rev-vdW-DF2//r²SCAN+rVV10 predicts that the reaction Hf(MeCp)2Me(OMe) → Hf(MeCp)2(OMe)* + Me* (Hf(MeCp)2Me(OMe) = methoxo(methyl)bis(methylcyclopentadienyl)hafnium) on bare NiAl(110) (0.92 nm² cell) (remark: not checked against measurements) has a reaction energy (from the separated reactants to the adsorbed products, with the surface annealed) of -0.73 eV.
rev-vdW-DF2//r²SCAN+rVV10 gives the reaction Mo(NMe2)3* + H2 → MoH(NMe2)2* + HNMe2 (with further changes of bonds) on hydroxylated monoclinic ZrO2(-111), with 4.5 bridging OH per nm², carrying the product of O-H* + Mo(NMe2)4 → O-Mo(NMe2)3* + HNMe2 (supercell area of 1.33 nm²) (remark: not checked against measurements; a structure isn't fully relaxed; the precursor's own reaction is doubtful) a reaction energy (from the separated reactants to the adsorbed products) of 0.26 eV.
rev-vdW-DF2//r²SCAN+rVV10 gives the reaction Ru(C6H6)(chd·H)* + H2 → RuH(C6H6)(chd·H)* + H* (with that H on an atom that held the fragment) on product state of O-H* + Ru(C6H6)(chd) → O-Ru(C6H6)(chd·H)* on a-HfO2 at 6.7 OH nm⁻² (supercell area of 1.19 nm²) (remark: not checked against measurements; one patch of a glass that a learned potential made) a reaction energy (from the separated reactants to the adsorbed products) of 0.54 eV.
optB88-vdW//r²SCAN+rVV10 predicts that the reaction [C3H4F3S]* + MoO2Cl2 → Cl* + [C3H4F3S]MoO2Cl at a full inhibitor layer of CF3C2H4SH (bound by CF3C2H4SH → C3H4SF3* + ½ H2; 5.9 per nm²) on bare Mo(110) (1.54 nm² cell) (remark: not checked against measurements) has a reaction energy (from the separated reactants to the separated products) of 0.98 eV.
r²SCAN+rVV10 predicts that the reaction AlH3(NMe3) → AlH3* + NMe3 (AlH3(NMe3) = trihydrido(trimethylamine)aluminium) on amorphous SiO2 with 4.1 OH/nm² (supercell area of 1.45 nm²) (remark: not checked against measurements; one patch of a glass that a learned potential made; the slab has a lower form) has a reaction energy (from the separated reactants to the adsorbed products) of -0.30 eV, a reaction energy (from the separated reactants to the separated products) of 0.27 eV and a desorption energy of the gaseous product of 0.58 eV.
optB88-vdW//r²SCAN+rVV10 gives the reaction RuO4 → RuO3* + O* at a full inhibitor layer of 1-hexyne (bound by BuCCH → C6H9* + ½ H2; 5.6 per nm²), less one molecule per cell, on bare TiN(100) (1.78 nm² cell) (remark: not checked against measurements; a surface atom is drawn up, over an unknown barrier; its electronic state is in doubt; other bonds change too; the inhibitors move aside, over an unknown barrier) a reaction energy (from the separated reactants to the adsorbed products) of -5.69 eV.
optB88-vdW//r²SCAN+rVV10 predicts that the reaction [C6H5N]H* + MoO2Cl2 → [C6H5N]MoOCl2(OH)* at a full inhibitor layer of aniline (bound by aniline + OH* → C6H6N* + H2O; 3.6 per nm²) on Co native oxide surface model: wurtzite CoO(0001), 5.7 OH/nm², all bridging (supercell area of 1.40 nm²) (remark: not checked against measurements; other bonds change too; this method nearly closes the oxide's gap) has a reaction energy (from the separated reactants to the adsorbed products) of -1.23 eV.
r²SCAN+rVV10 predicts that the reaction [C6H5N]H* + SiH3(NSi2H6) → [C6H5N]SiH3* + disilazane at a full inhibitor layer of aniline (bound by aniline → C6H6N* + ½ H2; 2.7 per nm²) on clean W(110) (supercell area of 1.48 nm²) (remark: not checked against measurements; other bonds change too) has a reaction energy (from the separated reactants to the adsorbed products) of -1.52 eV and a reaction energy (from the separated reactants to the separated products) of -0.90 eV.
r²SCAN+rVV10 gives the reaction TaCl5 → TaCl4* + Cl* at a full inhibitor layer of butanethiol (bound by BuSH → C4H9S* + ½ H2; 5.7 per nm²) on clean Ru(0001) (supercell area of 1.57 nm²) (remark: not checked against measurements; the inhibitors move aside, over an unknown barrier) a reaction energy (from the separated reactants to the adsorbed products) of 0.83 eV.
r²SCAN+rVV10 predicts that the reaction Si-H* + Hf(NEtMe)4 → Si-Hf(NEtMe)3* + HNEtMe (Hf(NEtMe)4 = tetrakis(ethylmethylamido)hafnium) on Si0.5Ge0.5(100)-(2×1), with one H on each dimer atom (1.22 nm² cell) (remark: not checked against measurements; one random arrangement of the alloy) has a reaction energy (from the separated reactants to the adsorbed products) of -0.56 eV, a reaction energy (from the separated reactants to the separated products) of -0.16 eV, a reaction energy (from the separated reactants to the separated products, with the surface annealed) of -0.28 eV and a desorption energy of the gaseous product of 0.40 eV.
rev-vdW-DF2//r²SCAN+rVV10 predicts that the reaction MoO2Cl2 → MoO2Cl* + Cl* at a full inhibitor layer of butylphosphonic acid (bound by BuPO3H2 → PC4H10O3* + ½ H2; 4.8 per nm²), less one molecule per cell, on clean Pt(111) (supercell area of 1.67 nm²) (remark: not checked against measurements; the reference layer relaxed to a lower form) has a reaction energy (from the separated reactants to the adsorbed products) of -1.05 eV.
r²SCAN+rVV10 gives the reaction Hf(MeCp)2Me2 → Hf(MeCp)2Me* + Me* (Hf(MeCp)2Me2 = dimethylbis(methylcyclopentadienyl)hafnium) at a full inhibitor layer of aniline (bound by aniline → C6H6N* + ½ H2; 5.4 per nm²) on bare Cu(111) (1.48 nm² cell) (remark: not checked against measurements; a surface atom is drawn up, over an unknown barrier) a reaction energy (from the separated reactants to the adsorbed products) of 2.16 eV.